DFT results

crystal & case & functional & remark & thermochemical threshold energy at 0 K [eV] \\
\hline
polar dissociation of an isolated FeI2(CO)3 molecule to FeI(CO)3⁺ and I⁻ by electron impact & - & ωB97M-V//ωB97X-D3(BJ) & not checked against measurements; a ground state's spin is unsure & 6.22 \\
gas-phase dissociative ionization e⁻ + AsH(NMe2) → As(NMe2) + H⁺ + 2 e⁻ & - & r2SCAN-D4//ωB97X-D3(BJ) & not checked against measurements; a ground state's spin is unsure & 16.51 \\
polar dissociation of an isolated CF3CHO molecule to CF2CHO⁺ and F⁻ by electron impact & parent molecule: trifluoroacetaldehyde & ωB97M-V//ωB97X-D3(BJ) & not checked against measurements & 10.63 \\
gas-phase dissociative electron attachment e⁻ + SeH(NEtMe) → Se(NEtMe)⁻ + H & - & PBE0-D3(BJ)//ωB97X-D3(BJ) & not checked against measurements & 1.26 \\
gas-phase dissociative electron attachment e⁻ + Sc(OMe) → Sc + OCH3⁻ & - & CCSD(T)//ωB97X-D3(BJ) & not checked against measurements; spin-contaminated & 3.22 \\
gas-phase DI process e⁻ + Ru(C2H4)(CO)4 → 2e⁻ + Ru(CO)4⁺ + C2H4 & - & ωB97M-V//ωB97X-D3(BJ) & not checked against measurements; far from the other functionals & 8.38 \\
electron-impact dissociative attachment of CHF2 gas forming CF2 and H⁻ & - & CCSD(T)//ωB97X-D3(BJ) & not checked against measurements & 1.94 \\
gas-phase ion-pair formation e⁻ + GaCl3(py) → GaCl2(py)⁺ + Cl⁻ + e⁻ & py: pyridine & B2GP-PLYP-D3(BJ)//ωB97X-D3(BJ) & not checked against measurements & 6.98 \\
the gas-phase ion-pair formation e⁻ + HfCpMe3 → HfCpMe2⁺ + CH3⁻ + e⁻ & - & B2GP-PLYP-D3(BJ)//ωB97X-D3(BJ) & not checked against measurements & 9.33 \\
the gas-phase dissociative ionization e⁻ + GeMe3(SiMe3) → GeMe3 + SiMe3⁺ + 2 e⁻ & - & PBE0-D3(BJ)//ωB97X-D3(BJ) & not checked against measurements & 9.39 \\
gas-phase dissociative ionization e⁻ + BMe2(O2CH) → BMe(O2CH)⁺ + CH3 + 2 e⁻ & - & B2GP-PLYP-D3(BJ)//ωB97X-D3(BJ) & not checked against measurements & 10.50 \\
the gas-phase dissociative electron attachment e⁻ + MoCl4(NH2) → MoCl4 + NH2⁻ & - & r2SCAN-D4//ωB97X-D3(BJ) & not checked against measurements & 1.67 \\